Simulation summary

monoclinic ordered In0.5Ga0.5AlO3 (Cm)
functional: r2SCAN+D3(BJ)
remark: doubtful: it includes the strain energy of another functional's geometry
energy of mixing ΔE_mix (reference states: GaAlO3 and InAlO3, both in space group P1): -23.26 meV atom⁻¹